We ran GGA-PBEsol on AuPtCu7 (Imm2) (+0.8% biaxial strain in the (100) plane) and found that its volume is 12.6 Å³ per atom.
When Nb2Fe2In (P4/mbm) is calculated with PBEsol+DMFT, the maximum PM-phase persistent d-shell moment is 0.341 Bohr magnetons, the largest instantaneous d-shell magnetic moment is 1.780 Bohr magnetons and the effective mass enhancement is 1.386.
When GaInTeS (Pm) (Pm order with 0% unlike pairs) is calculated with PET-OMat-S (machine-learned potential) (remark: doubtful: it includes the strain energy of another functional's geometry), the configurational energy relative to the ordered Pm structure containing 100% unlike pairs is 6.268 meV per atom.
We ran GGA-PBEsol on Al3GaP3As (P3m1) and found that its Debye temperature derived from elastic moduli is 449.2 K.
When Ag3Ti (I4/mmm) is calculated with PBEsol+DMFT, the calculated band gap is 0.00 eV.
We ran r2SCAN+rVV10 on WAsBi (I4/mmm) and found that its formation energy is 0.17 eV atom⁻¹.
We ran GGA-PBEsol on ZnNi2RhSc4 (R-3m) and found that its volume is 16.2 Å³ per atom.
We ran r²SCAN on CoZrLiSi (P42/mmc) and found that its ρ is 5.712 g/cm^3 and its average nearest-neighbor distance is 2.596 Å.
We ran GGA-PBEsol on Hf3Au3Zn3Al2Ga (P-1) and found that its volume is 16.6 Å³ per atom.
We ran BLYP on MnYbSb2 (P4/nmm) (spins parallel) and found that its volume is 24.7 Å³ per atom.
When Hf3GeO (Cmcm) (-2.4% uniaxial strain along [100]) is calculated with optB88-vdW (remark: doubtful: the k-mesh, or the interpolation on it, may be too coarse), the DOS within ~0.2 eV of E_F is 0.307 states/eV per atom.
We ran GGA-PBEsol on cubic spinel Fe2CoO4 (at 6 GPa) (remark: doubtful: two programs disagree under PBEsol) and found that its DOS within ~0.4 eV of E_F is 0.788 states/eV per atom and its spin polarization P close to the Fermi level is -91.72 %.
We ran MACE-MPA-0 (machine-learned potential) on RhSrO3 (P63/mmc) and found that its formation energy is -1.72 eV atom⁻¹.
When NiAu3In (I4mm) is calculated with r²SCAN, the formation energy is 0.00 eV atom⁻¹.
When InCuCoSb (P2/m) (+1.6% uniaxial strain along [010]) is calculated with r²SCAN, the DOS within ~0.2 eV of E_F is 0.466 states/eV per atom, the ΔE vs. the undeformed cell is 1.689 meV per atom and the σ_uniaxial (tensile > 0) is 2.010 GPa.
We ran GGA-PBEsol on In4CdSb4Se (R3m) and found that its formation energy is -0.15 eV atom⁻¹.
When W3SSe5 (Cm) is calculated with GFN1-xTB (tight binding) (remark: doubtful: it relaxed to a cell whose proportions differ from the given one's by over 8%), the volume is 18.4 Å³ per atom.
When HfV2SSe5 (P3m1) (on the lattice of HfZr2SSe5) is calculated with rev-vdW-DF2, the calculated band gap is 0.00 eV.
We ran r²SCAN on Sr2IrO4 (P2/m) and found that its formation energy is -2.02 eV atom⁻¹.
When TlPdSe (C2/m) is calculated with optB86b-vdW, the DOS within ~0.2 eV of E_F is 0.159 states/eV per atom.
We ran LDA on Ni2Nb (I4/mmm) and found that its DOS within ~0.2 eV of E_F is 0.597 states/eV per atom and its mean magnitude of the group velocity on the Fermi surface is 3.411 10⁵ m/s.
When CdGa2S2Se2 (P1) (on the lattice of MnGa2S2Se2) is calculated with HSE, the average nearest-neighbor distance is 2.355 Å and the Cd-site bond length averaged over the 4 nearest neighbours is 2.582 Å.
When Li2GeF6 (R3) is calculated with GGA-PBEsol, the G_H is 21.94 GPa, the Hill-averaged Young's modulus is 55.57 GPa, the stiffness matrix element C11 is 86.83 GPa, the stiffness matrix element C12 is 28.23 GPa and the stiffness matrix element C13 is 18.08 GPa.
When CrP2Se6 (R3) (+1.5% biaxial strain in the (0001) plane) is calculated with rev-vdW-DF2, the volume is 24.6 Å³ per atom.